First-principles data

We ran optB88-vdW//rev-vdW-DF2 on SiICH3 on the Si-terminated C49-TiSi2(021) surface (a < c < b) (remark: the same calculation in rev-vdW-DF2 missed its lab check; some starts fell apart, so it may be short-lived) and found that its formation energy (against CH4(g), SiH4(g), HI(g) and H2(g)) is -1.37 eV.
We ran HSE06 hybrid DFT on an As-vacancy defect close to the HfO2-on-GaAs(001) interface (GaAs termination: Ga) (7.6 Å into the GaAs from interface 1, the upper cation-terminated (001) face of GaAs against HfO2, at a site bonded to 4 Ga, Fermi level at the VBM of GaAs, against grey As) (remark: one site in one model; not checked against measurements) and found that its formation energy (charge +3) is 3.33 eV, its formation energy (charge +2) is 3.32 eV, its formation energy (charge +1) is 2.87 eV, its formation energy (charge 0) is 3.55 eV and its formation energy (charge -1) is 4.08 eV.